Simulation summary

According to the Boltzmann equation for a metal (on r2SCAN's electron-phonon coupling, with PBEsol's spin-orbit correction), SSbSc2 in Pnma has a mean free path of electrons at 300 K in r2SCAN, with any correction for spin-orbit coupling of 8.4 nm, a phonon-limited resistivity at 300 K of 43.84 μΩ cm, a resistivity at 300 K of a square wire 8 nm wide in r2SCAN, with any correction for spin-orbit coupling of 65.4 μΩ cm, a Drude lifetime of the electrons at 300 K in r2SCAN, with any correction for spin-orbit coupling of 22.3 fs, a ratio of the highest to the lowest resistivity by direction in r2SCAN, with any correction for spin-orbit coupling of 2.80 and a phonon-limited resistivity at 300 K along the best direction in r2SCAN, with any correction for spin-orbit coupling of 33.55 μΩ cm.